Simulation summary

Task: estimate the rigid-ion Morse (force field) result for orthorhombic Mg2Zn3O5 in Imm2 (remark: without LO-TO splitting).
Answer: highest-frequency Γ mode without LO–TO splitting 670 cm-1